{"formula": "Ti2Ni2GeSi", "sg": "No. 115", "case": "temperature: 300", "xc": "Boltzmann equation in r²SCAN", "orientationally averaged κ_lat at 300 K from r2SCAN [W m⁻¹ K⁻¹]": 25.0, "lattice thermal conductivity along the least conductive direction at 300 K (BTE, r2SCAN) [W m⁻¹ K⁻¹]": 24.13, "anisotropy factor κ_lat(max)/κ_lat(min) at T = 300 K from the BTE with the r2SCAN meta-GGA": 1.05, "average phonon linewidth-to-frequency ratio at 300 K from the Boltzmann transport equation with r2SCAN [%]": 0.31, "Wigner coherence term as a fraction of the total lattice thermal conductivity at 300 K (r2SCAN, Boltzmann transport) [%]": 0.37}
{"formula": "CuB3SeS3", "sg": "No. 12", "xc": "HSE06 hybrid DFT", "calculated band gap [eV]": 2.3}
{"formula": "AgCuRh2O4", "sg": "No. 164", "xc": "r²SCAN+U", "net magnetization [Bohr magnetons per atom]": 0.0}
{"formula": "Rb3CuO2F2", "sg": "No. 71", "xc": "HSEsol", "atomic volume [Å³/atom]": 19}
{"formula": "CuAl3As2Te2", "sg": "P-4m2", "xc": "r2SCAN meta-GGA", "atomic volume [Å³/atom]": 25}
{"formula": "HfV2O7", "sg": "No. 205", "xc": "r²SCAN+U", "optical permittivity ε_opt": 3.77}
{"formula": "PbSe3", "sg": "No. 113", "xc": "r²SCAN+rVV10", "atomic volume [Å³/atom]": 25}
{"formula": "Mo4Zn5Ga5", "sg": "No. 65", "case": "spin-orbit: if heavy", "xc": "linear response in r²SCAN", "electron-phonon coupling constant λ": 0.49}
{"formula": "Zn2InPS2", "sg": "Cmc21", "case": "temperature: 300", "xc": "r²SCAN+rVV10", "lattice thermal conductivity κL in the c direction at 300 K from the phonon BTE with the r2SCAN functional [W m⁻¹ K⁻¹]": 23.91}
{"formula": "Mg5Ni8O13", "sg": "No. 143", "xc": "r²SCAN+U", "largest atomic magnetic moment [μB]": 1.68, "magnetic polarization J [T]": 0.00, "energy advantage of parallel spin alignment over the best alternative arrangement [meV per magnetic atom]": -66}
{"formula": "HfNbV4", "sg": "F-43m", "xc": "r2SCAN meta-GGA", "remark": "the magnetic order is undecided", "largest atomic magnetic moment [μB]": 0.26, "magnetic polarization J [T]": 0.23, "Fermi-level spin polarization magnitude [%]": 42, "energy advantage of parallel spin alignment over the best alternative arrangement [meV per magnetic atom]": 0.3}
{"formula": "AgAsTeO6", "sg": "No. 163", "xc": "r2SCAN meta-GGA", "modulus of rigidity (G) [GPa]": 33, "elastic modulus [GPa]": 88}